According to rev-vdW-DF2, the reaction Ir(CF3C(O)CC(CF3)O)* → Ir* + CF3C(O)CC(CF3)O* on Ir(211) (remark: the barrier may be too low, as DFT didn't follow the whole path) has a transition-state Ir–O bond length for the bond being broken of 2.54 Å, a modulus of the imaginary harmonic frequency of the transition structure on a rigid slab of 18 cm-1, a q_ads(TS), net Bader charge of -1.01 e and a zero-point energy contribution to the forward activation barrier of -0.05 eV.